Formula	Space group	System	Functional	Remark	Substitution energy [eV]
MgBi2O6	P42/mnm	Sb substituting for Bi, 1 in 8	SOGGA11	-	-1.9
Ba₄SiCl₄	C2/m	point defect La_Ba (next to 4 Cl and 2 Si), 1/12 substitution	SevenNet-l3i5 (machine-learned potential)	doubtful: it relaxed to a cell whose proportions differ from the given one's by over 8%	-0.2
In2Al3As2Sb3	Cm	Sn substituting for As (next to 1 Al and 3 In), 1 in 6	r2SCAN meta-GGA	doubtful	1.7
Cs₃SbTe₃	R3m	point defect Pb_Sb, 1/4 substitution	r2SCAN meta-GGA	-	0.4
ordered Sn₀.₁₂₅Ge₀.₁₂₅Si₀.₇₅	P3m1	point defect Ga_Ge, 1/4 substitution	DFT (PBEsol)	-	0.2
Pd7Ag5	Pmm2	Pt substituting for Pd (site 1 of 5), 1 in 21	HSE06 hybrid DFT	-	0.2
Sr₅Ge₃	I4/mcm	point defect In_Ge (8-fold site), 1/12 substitution	DFT (PBEsol)	doubtful: it relaxed to a cell whose proportions differ from the given one's by over 8%	0.6
Au₁₀Zn₂Bi	P-1	point defect Ga_Zn (site 1 of 2), 1/4 substitution	DFT (PBEsol)	-	0.0
Ba₂YO₃F	P4/nmm	point defect Ca_Ba (5-fold site), 1/8 substitution	DFT-LDA	doubtful: it includes the strain energy of another functional's geometry	0.3
MgY₂Rh	P4/mmm	point defect Ca_Mg, 1/8 substitution	r2SCAN+rVV10+SOC	doubtful: it includes the strain energy of another functional's geometry	0.8
HMnCl₃	-	point defect In_Mn in a sheet, 1/6 substitution	HSE06 hybrid DFT	not the ground state; doubtful: it includes the strain energy of another functional's geometry	2.3
Hg₃ZnS₂Se₂	Pmm2	point defect I_S (next to 4 Hg), 1/8 substitution	r2SCAN+SOC	doubtful: it includes the strain energy of another functional's geometry	0.4
MgAu₂Sn	P4/mmm	point defect Li_Au, 1/16 substitution	SevenNet-l3i5 (machine-learned potential)	doubtful: it relaxed to a cell whose proportions differ from the given one's by over 8%	-0.2
A15 Mo₃Pt	-	point defect As_Pt, 1/8 substitution	DFT-LDA	doubtful: it includes the strain energy of another functional's geometry	-0.1
Ga4P3Sb	Amm2	Te substituting for Sb, 1 in 4	r2SCAN meta-GGA	-	0.4
ordered Fe₃Sn₀.₅Si₀.₅	P4/mmm	point defect Sb_Sn, 1/4 substitution	r2SCAN meta-GGA	doubtful: it includes the strain energy of another functional's geometry	0.1
TiSe₂O₆	R3	vanadium incorporated on the titanium sublattice, 1/4 substitution	HSE06+D3(BJ)	doubtful: it includes the strain energy of another functional's geometry	2.3
Pd₃Bi₂MnO₈	P-1	point defect Sn_Bi, 1/4 substitution	HSE06 hybrid DFT	doubtful: it includes the strain energy of another functional's geometry	0.5
TaNb₂W₄Mo	Pmmm	point defect Zr_Nb, 1/8 substitution	r2SCAN meta-GGA	-	0.7
NaGeSbO₅	C2/c	point defect Ga_Ge, 1/6 substitution	HSE06 hybrid DFT	doubtful: it includes the strain energy of another functional's geometry	2.5
GaAlBAs₃	Pm	point defect Se_As (site 6 of 6), 1/24 substitution	PET-OMat-S (machine-learned potential)	-	0.4
Cu6InO8	Fm-3m	Cd substituting for In, 1 in 4	rMS-RPBEl	doubtful: it includes the strain energy of another functional's geometry	2.1
MgHg₂Te₃	Cc	point defect Sb_Te (site 1 of 3), 1/18 substitution	TM	doubtful: it includes the strain energy of another functional's geometry	1.4
TaW₃S₇Te	P1	point defect Br_S (site 3 of 7), 1/14 substitution	r2SCAN+D3(BJ)	-	0.2